Simulation summary

PBE run on La4Ni3Zn5 [Pm] finished: formation energy = -0.4 eV/atom